DFT results

Within mBEEF, Rb2WClI4Br [I4mm] (remark: doubtful: the cell and its end members may not have kept one structure) is found to have a ΔH_mix relative to Rb2WClBr5 (I4mm) and Rb2WClI5 (I4mm) of -6.648 meV/atom.
Within PBEsol, Rb2WClI2Br3 [No. 42] (remark: doubtful: the cell and its end members may not have kept one structure) is found to have a ΔH_mix relative to Rb2WClBr5 (I4mm) and Rb2WClI5 (I4mm) of 4.726 meV/atom.